Computed values

Compound  Space group  System  Method  Remark  Result
Sc$_2$TiPt$_9$ intermetallic  P4/mmm  neutral Pt vacancy (site 3 of 4), supercell size: 24 atoms, reference: pure elements  r2SCAN  -  E$_f$ 2.25 eV
V$_4$WIr$_5$ intermetallic  P4/mmm  (1 0 1)-oriented surface, slab thickness = 10.8 Å  r2SCAN  doubtful: the cells may differ in a second way, such as a distortion that only some of them made, so their differences needn't come from the stated change  average DOS within approximately ±0.2 eV of the Fermi level 0.862 states/eV per atom